Simulation summary

Crystal, Space group, System, Method, Remark, Result, experimental value
NbWMo3, Fmm2, +2% biaxial strain in the (001) plane, revPBE, doubtful, E_strained − E_unstrained 15.46 meV atom⁻¹, -
PbSi4C5, R3m, -, PW91, -, calculated smallest valence-to-conduction band gap at the same k-point 0.984 eV, -
Ga3AlAs4, P-4m2, -, PBEsol, -, "speed of sound (shear waves, polycrystal) 2.939 km s⁻¹; Debye temperature derived from elastic moduli 343.1 K", -
L12 Pt3Fe, Pm-3m, -, PBE, not the ground state, "C12 185.2 GPa; C44 99.38 GPa; maximum site-projected spin moment 3.224 Bohr magnetons; Poisson's ratio (Voigt–Reuss–Hill average) 0.340; vL (polycrystal) 4.312 km s⁻¹; speed of sound (shear waves, polycrystal) 2.123 km s⁻¹", "ordered moment = 3.3 μB (Cu3Au type, for Fe, atomically ordered, neutron diffraction)"
Hf3ZrO8, P1, P1 order with 41% unlike pairs, PBEsol, -, density 9.181 g/cm3; mean nearest-neighbour (NN) spacing 2.070 Å; a 6.680 Å; unit-cell parameter b 7.257 Å; lattice constant c 7.257 Å, -
WMoSe6, P4mm, -, PBEsol, -, density 4.744 g/cm3; mean nearest-neighbour (NN) spacing 2.335 Å; a 6.617 Å; lattice constant c 6.025 Å; average first-shell bond length around the Se site 2.390 Å, -
YSi2NbO8, I-4, -1.2% biaxial strain in the (001) plane, SevenNet-l3i5 (machine-learned potential), -, E_strained − E_unstrained 3.466 meV atom⁻¹; average in-plane stress (σxx + σyy)/2 (tensile > 0) -4.567 GPa, -
La2YLuO6, Pm, -3% uniaxial strain along [100], PBE, -, distance from lutetium to the furthest atom in its first coordination sphere 2.347 Å; mean transverse strain ε_trans 0.809 %, -